DFT results

orthorhombic SrPtIn4 (space group Cmcm) by DFT-r2SCAN => E_f -0.62 eV/atom